Calculated properties

An In atom (neighbours O at 2.07, 2.08, 2.09, 2.24 and 2.25 Å; nearest metal Zn at 3.13 Å; 4.28 Å from the defect) at an O vacancy holding one H (charge 0; as H on metal; the missing O was bonded to 2 In and 2 Zn; nearest metals In at 2.0 Å, Zn at 2.2 Å, Zn at 2.2 Å, In at 2.2 Å and Ga at 2.7 Å) in amorphous InGaZnO4 of low density (5.24 g/cm³) was studied in HSE06 on r2SCAN geometries (remark: not checked against measurements; a learned potential made the glass; it may ionize in a larger cell; this method's Ga and In couplings were 30 to 70% too small in two measured radicals; the isotropic part lacks core polarization; this form is never the stable one in HSE06), where its isotropic part of the ¹¹⁵In hyperfine tensor equals 151 MHz, its weakest principal hyperfine coupling to the indium-115 nucleus equals 145 MHz, its intermediate-magnitude principal value of the ¹¹⁵In hyperfine tensor equals 146 MHz and its largest-magnitude principal value of the ¹¹⁵In hyperfine tensor equals 161 MHz.